Simulation summary

Formula	Symmetry	System	Theory	Remark	Result
Au1 I2 Rb3	#71	-	PET-OMAD-S (machine-learned potential)	-	volume 46.0 Å³/atom
Sr2NbO4	I4/mmm	on the lattice of Ba2NbO4	r2SCAN	-	density of states within about 0.2 eV of the Fermi level 0.480 states/eV per atom
Cd2 Mg1 S2 Te1	#156	+3% biaxial strain in the (0001) plane	LDA	-	calculated band gap 0.25 eV
Ba1 O8 Ta2 Ti1	#164	-	PET-OMAD-S (machine-learned potential)	-	volume 16.8 Å³/atom
Sr4SeTe3	Cmmm	on the lattice of Ba4SeTe3	mBJ	-	calculated smallest direct gap 2.764 eV
Ag1 Cu1 Ge1 S4 Zn1	#82	-	PBEsol	-	mean electron mass 0.09 m_e
Cl6 In1 K1 Li2	#148	-	MACE-MPA-0 (machine-learned potential)	-	lowest optical phonon at the zone centre (negative if imaginary) 68.40 cm⁻¹
Ag3 Se4 Ti1	#215	-	MACE-MPA-0 (machine-learned potential)	-	bulk modulus 15 GPa
Ir3Ga2Al	P4/mmm	+1.5% biaxial strain in the (001) plane, other dimensions held	SevenNet-0 (machine-learned potential)	-	lowest optical phonon at the zone centre (negative if imaginary) 24.67 cm⁻¹
Fe1 Ni2 Te3	#167	-	SevenNet-0 (machine-learned potential)	-	transverse speed of sound in a polycrystal 1.413 km/s; elastic Debye temperature 181.4 K
Br2 Cl4 Hf1 Rb2	#139	-	RS-DDH	-	calculated smallest direct gap 6.328 eV
MnCuZn6	P4/mmm	-	HSE06	without LO-TO splitting	top optical phonon 207 cm-1
Al4 Ta1 Y1	#216	-	optB88-vdW	doubtful: it includes the strain energy of another functional's geometry	energy of formation -0.32 eV/atom
Al7 P2 Sb5	#160	-	PET-MAD-S 1.6+D3(BJ) (machine-learned potential)	-	lowest optical phonon at the zone centre (negative if imaginary) 32.74 cm⁻¹; mean lattice thermal conductivity at 300 K 22.05 W/(m K); lattice thermal conductivity across the c axis at 300 K 24.10 W/(m K); lattice thermal conductivity along the c axis at 300 K 17.96 W/(m K); mean lattice thermal conductivity at 300 K with a single isotope of each element 22.34 W/(m K)
Al1 As2 B2 P1	#44	+2% uniaxial strain along [010]	PBEsol	-	longest distance from Al to its first shell of neighbours 2.456 Å; mean transverse strain -0.409 %
Ag1 Cu1 Ga1	#187	-	LDA	doubtful: it includes the strain energy of another functional's geometry	energy of formation -0.01 eV/atom